{"formula": "MoCr2Ge6", "sg": "C222", "case": "(001) surface, 6.7 Å film", "xc": "PBE", "remark": "doubtful", "surface energy [J/m²]": 1.28}
{"formula": "cubic TlBi(110)", "sg": "F4̄3m, No. 216", "case": "4.8 Å thick film", "xc": "PBEsol+D3", "remark": "doubtful: it includes the strain energy of another functional's geometry", "surface energy [J/m²]": 0.37}
{"formula": "tetragonal Cd₃Hg₂Se₅(100)", "sg": "I4̄m2, No. 119", "case": "8.7 Å thick film", "xc": "Stillinger-Weber (force field)", "surface energy [J/m²]": 0.68}
{"formula": "NbCo3", "sg": "P63/mmc", "case": "(0001) surface, 8.3 Å film", "xc": "LDA", "remark": "doubtful: it includes the strain energy of another functional's geometry", "surface energy [J/m²]": 3.17}
{"formula": "wurtzite InSb(112̄0)", "sg": "P6₃mc, No. 186", "case": "6.9 Å thick film", "xc": "WC", "remark": "doubtful: it includes the strain energy of another functional's geometry", "surface energy [J/m²]": 0.43}
{"formula": "tetragonal VTaC₂(110)", "sg": "P4/mmm, No. 123", "case": "6.5 Å thick film", "xc": "r2SCAN", "surface energy [J/m²]": 1.55}
{"formula": "tetragonal CoNiAl₂(100)", "sg": "I4/mmm, No. 139", "case": "10.1 Å thick film", "xc": "EAM (force field)", "surface energy [J/m²]": 2.37}
{"formula": "orthorhombic ZnBi(001)", "sg": "Pbca, No. 61", "case": "4.2 Å thick film", "xc": "PET-OMat-S (machine-learned potential)", "surface energy [J/m²]": 0.16}
{"formula": "rhombohedral YAlO₃(112̄0)", "sg": "R3̄c, No. 167", "case": "10.6 Å thick film", "xc": "WC", "remark": "doubtful: it includes the strain energy of another functional's geometry", "surface energy [J/m²]": 1.58}
{"formula": "CrB-type NiB(100)", "case": "7.2 Å thick film", "xc": "BLYP", "remark": "doubtful: it includes the strain energy of another functional's geometry", "surface energy [J/m²]": 1.57}
{"formula": "zincite (ZnO)", "case": "(101̄0) face, 11.4 Å thick film", "xc": "PBE", "surface energy [J/m²]": 0.84}
{"formula": "B2 HfRu(110)", "case": "13.6 Å thick film", "xc": "LDA", "remark": "doubtful: it includes the strain energy of another functional's geometry", "surface energy [J/m²]": 2.64}
{"formula": "CdZnSe2", "sg": "P3m1", "case": "(11-20) surface, 8.3 Å film", "xc": "PET-MAD-S 1.6 (machine-learned potential)", "surface energy [J/m²]": 0.31}
{"formula": "orthorhombic Nb₂WRuN₃(100)", "sg": "Imm2, No. 44", "case": "6.3 Å thick film", "xc": "PBEsol", "surface energy [J/m²]": 1.82}
{"formula": "TlInS₂-II(112̄0)", "sg": "R3̄m, No. 166", "case": "7.7 Å thick film", "xc": "PBE", "remark": "doubtful: it includes the strain energy of another functional's geometry", "surface energy [J/m²]": 0.14}
{"formula": "zincblende CdO(110)", "case": "7.3 Å thick film", "xc": "PBEsol", "remark": "doubtful: it includes the strain energy of another functional's geometry", "surface energy [J/m²]": 0.95, "expt.": "CdO (Fm-3m): mean surface energy 0.5 J/m² (rough surface enthalpy from heat of dissolution of powder, heat of solution calorimetry)"}